1. gaseous SF5, name: sulfur pentafluoride: ωB97X-D3(BJ) shortest central atom–ligand distance d(S–F) 1.549 Å, longest centre–ligand distance r_max(S–F) 1.608 Å, min ∠F-S-F 90 °, ∠(F–S–F)_max 177 °
2. gaseous SF3⁻, singlet, anion of: sulfur trifluoride: ωB97X-D3(BJ) shortest central atom–ligand distance d(S–F) 1.640 Å, longest centre–ligand distance r_max(S–F) 1.807 Å, min ∠F-S-F 87 °, ∠(F–S–F)_max 174 °